Computed values

formula & symmetry & case & theory & remark & ΔHf [eV/atom] \\
\hline
IrPt8 & I4/mmm & - & vdW-DF2 & doubtful: it includes the strain energy of another functional's geometry & 0.22 \\
ordered HfS0.5Te1.5 & C2/m & two-dimensional (2D) nanosheet, 1 layer & PET-MAD-S 1.6 (machine-learned potential) & doubtful: it includes the strain energy of another functional's geometry & -1.18 \\
CuMoTi & P4/nmm & - & HSE06 & doubtful: it includes the strain energy of another functional's geometry & -0.15 \\
CoCu10Ni5 & Cmmm & - & PBEsol & - & 0.06 \\
ordered Mg0.2Cd0.4Hg0.4O & C2/m & - & PBEsol & - & -1.05 \\
SrHfB2C2 & P-3m1 & - & LDA & doubtful: it includes the strain energy of another functional's geometry & -0.34 \\
BCrMo & P4/nbm & - & PBEsol & - & -0.36 \\
HfWN & P3m1 & - & r2SCAN & - & -0.72 \\
Mg3S2Se & Cm & - & vdW-DF3-opt2 & doubtful: it includes the strain energy of another functional's geometry & -1.47 \\
H4La2Te & R-3m & - & PBEsol & - & -0.92 \\
CuIr2Si3Sr2 & Amm2 & - & PBEsol & - & -0.68 \\
Ba3Cu6Si2Ge & C2/m & - & r2SCAN & - & -0.29 \\
AlO4Ta & P2/c & - & r2SCAN & - & -3.24 \\
AlCuSc2 & P4/mmm & - & HSE06 & - & -0.41 \\
ordered Mg0.75Cd1.25Si & P-43m & - & r2SCAN & - & 0.04 \\
Ni2CuSn & Pmmm & - & MACE-MPA-0 (machine-learned potential) & - & -0.11 \\